Calculated properties

[MACE-MPA-0 (machine-learned potential)] In2Ga5Sb7 (space group R3m): lowest zone-center optical phonon frequency (negative if imaginary) = 22.45 cm-1
[DFT (PBEsol)] Cu3AgRu2 (space group Amm2) (remark: without LO-TO splitting): ω_max(Γ) = 238 cm-1
[SevenNet-l3i5 (machine-learned potential)] CuAu2Ti (space group P4mm): Hill-averaged shear modulus GH = 17.45 GPa, Hill Young's modulus EH = 50.12 GPa, elastic stiffness coefficient c11 = 138.3 GPa, elastic stiffness coefficient c12 = 131.6 GPa, elastic stiffness coefficient c13 = 123.4 GPa, elastic stiffness coefficient c33 = 144.0 GPa
[DFT-LDA] Ir4Cu3Ge2 (space group P-3m1): calculated bandgap energy = 0.00 eV
[PET-OMat-S (machine-learned potential)] AlMoB4 (space group P6/mmm), -0.8% uniaxial strain along [1-100]: mean atomic volume = 8.6 Å3/atom
[HSE06 hybrid DFT] Cs2SeI4 (space group I4/mmm), on the lattice of Cs2TeI4: lowest zone-center optical phonon frequency (negative if imaginary) = 19.04 cm-1
[DFT (PBEsol)] Ni4PdMn (space group F-43m): density of states within about 0.2 eV of the Fermi energy = 1.248 states/eV per atom, Hill-averaged shear modulus GH = 92.50 GPa, Hill Young's modulus EH = 239.0 GPa, elastic stiffness coefficient c11 = 299.1 GPa, elastic stiffness coefficient c12 = 137.6 GPa, elastic stiffness coefficient c44 = 101.3 GPa
[r2SCAN meta-GGA] Ag2MgSc3 (space group P4/mmm): ΔEf = -0.20 eV atom⁻¹
[PBEsol+D3(BJ)] CdSrO2 (space group R-3m) (remark: doubtful: it includes the strain energy of another functional's geometry): ΔEf = -2.04 eV atom⁻¹
[AM05] ordered Na2Se0.5S0.5 (space group P4/mmm): alloy formation enthalpy from the Fm-3m parent compounds Na2Se and Na2S = 3.821 meV atom⁻¹
[r2SCAN meta-GGA] SnGaMg2 (space group I4/mmm), on the lattice of Mg2AlSn: room-temperature resistivity = 9.1 μΩ·cm
[PET-MAD-S 1.6 (machine-learned potential)] AlZn2 (space group Cmmm) (remark: without LO-TO splitting): ω_max(Γ) = 274 cm-1
[rev-vdW-DF2] Ca3SnPb2Se6 (space group C2/m): electron band mass = 0.11 m0
[DFT (PBEsol)] Zn2AsBr (space group P-4m2): calculated bandgap energy = 1.02 eV
[vdW-DF-cx] InScLu (space group P4/nmm): density of states within about 0.2 eV of the Fermi energy = 1.203 states/eV per atom
[LDA (VWN)] Fe2Zn3 (space group P-3m1): calculated bandgap energy = 0.00 eV